Calculated properties

Ni3S2 (#63) by HSE06 hybrid DFT → magnitude of the largest Ni magnetic moment within atomic spheres 1.12 Bohr magnetons
AlHg2KBr4 (#1) by r2SCAN+rVV10 → effective mass of electrons 0.81 m_0
HfCoNiPt (Pmmm) by r2SCAN meta-GGA (remark: metallic, and in good metals electrons carry most of the heat) → B/G 1.84, compressional wave velocity 4.96 km s⁻¹, sound velocity v_T (shear mode) 2.78 km s⁻¹, v_m 3.10 km s⁻¹, characteristic Debye temperature Θ 384 K, κ_min 1.0 W m⁻¹ K⁻¹
V2W2Mo3 (C2/m) by r2SCAN meta-GGA → second-order elastic constant C46 -19.3 GPa
Nb2HfP (#63) by r2SCAN meta-GGA → d_NN(Nb–P) 2.54 Å, d_NN(Hf–P) 2.74 Å
Ga2Sr4Ba (#65) by r2SCAN meta-GGA → average volume per atom 42 A^3/atom
Y3IrS2 (I4/mmm) by r2SCAN meta-GGA → Y 4d contribution to N(E_F) in states per eV per Y atom 0.87, Ir 5d contribution to N(E_F) in states per eV per Ir atom 0.25, S 3p contribution to N(E_F) in states per eV per S atom 0.069
CoAgCl3 (#15) by HSE06 hybrid DFT → computed band gap 3.6 eV